| compound | case | functional | remark | energetically favored charge state with the Fermi level at the top of the valence band of amorphous ZrO2 [e] | stable charge state with the Fermi level at the conduction band minimum of a-ZrO2 [e] |
|---|---|---|---|---|---|
| hydrogen interstitial near the heterointerface of an amorphous ZrO2 film on amorphous Al2O3 | site in a-Al2O3 at 0.3 Å from interface no. 2, bound to 1 O in the +1 state and to 2 Zr in the -1 state | r²SCAN | one site in one model; shallow levels aren't counted | 1 | -1 |